r2SCAN predicts that Ni2GeS4 in Fd-3m has a K_0 of 97 GPa.

r2SCAN predicts that Mg3LuAl2N3O3 in C2/m has an average of the 6 shortest interatomic distances from the Al site of 2.100 Å.

r2SCAN predicts that Ga2STe2 in Imm2 (+1.5% biaxial strain in the (100) plane, other dimensions held) has a calculated band-gap energy of 1.86 eV.

HSE06 predicts that Sc₃AsS₃ in Cm, no. 8 has a calculated lowest direct band-gap energy E_dir of 2.922 eV and a median optical transition energy E_med of 5.925 eV.

HSE06 gives YbNiIn₂ in Cmcm, no. 63 an electronic density of states near the Fermi level (within about 0.2 eV) of 0.369 states/eV per atom.

LDA gives Mg₈Te₃Se₅ in Cm, no. 8 (remark: doubtful: it includes the strain energy of another functional's geometry) a ΔH_f of -1.00 eV/atom.

PBEsol predicts that TaV₅Rh₂ in P-4m2, no. 115 ((001) biaxial strain, ε = +2%) has a volume of 14.2 Å^3/atom.

PBEsol gives CaPtPd₂ in P4/mmm, no. 123 an electronic density of states near the Fermi level (within about 0.2 eV) of 0.922 states/eV per atom, an avg. Fermi velocity v_F of 3.372 10⁵ m/s, a shear modulus (VRH average) of 51.16 GPa, an E_VRH of 136.3 GPa, an elastic stiffness constant C11 of 180.5 GPa and an elastic stiffness constant C12 of 106.9 GPa.

r2SCAN+SOC gives tetragonal rutile VO₂ (uniaxial strain ε = -1.5% along [110]) a net spin moment of 0.33 Bohr magnetons per atom.

HSE06+D3(BJ) gives C₈H₂₀AsLiO₄ in C2/c, no. 15 (at p = 3 GPa) a largest on-site spin moment of 0.767 μB.

HSE06 gives AuInSTe in R3m, no. 160 an electronic density of states near the Fermi level (within about 0.2 eV) of 0.195 states/eV per atom.

PBEsol predicts that HfMgTi₂Sb₂ in I4mm, no. 107 (in the HfMgTi₂Bi₂ lattice) has an elastic stiffness constant C44 of 19.91 GPa, a VRH Poisson's ratio of 0.305, a polycrystalline longitudinal elastic wave velocity v_l of 3.968 km/s, a shear sound speed (polycrystalline) of 2.102 km/s and an elastic Debye temperature θ_D of 250.0 K.

PBEsol gives Pd7Au in Fm-3m a VRH Poisson's ratio of 0.387, a polycrystalline longitudinal elastic wave velocity v_l of 4.476 km/s, a shear sound speed (polycrystalline) of 1.922 km/s and an elastic Debye temperature θ_D of 263.0 K.

PBEsol gives Zr₂VReGe₂ in P-4m2, no. 115 a volume of 16.6 Å^3/atom.

r2SCAN gives InFeIr₂ in Pm-3m, no. 221 (remark: doubtful: it includes the strain energy of another functional's geometry) an energy per atom referenced to the Fm-3m atomic arrangement of -22.22 meV per atom.

AM05 gives half-Heusler TiPtGe in F-43m (+1.2% biaxial strain in the (110) plane) a calculated band-gap energy of 0.75 eV.